HSE06 run on AlN, Si substituting for Al neighboring B substituting for Al, charge 0, spin 1/2, about C1 symmetry, nucleus: Al with 4 N at 1.88 to 1.95 Å, 3.21 Å from the atom with the most spin (remark: the isotropic part lacks core polarization) finished: ²⁷Al Fermi contact coupling A_iso = 88.2 MHz, ²⁷Al dipolar hyperfine coupling b (A∥ = a_iso + 2b) = 3.15 MHz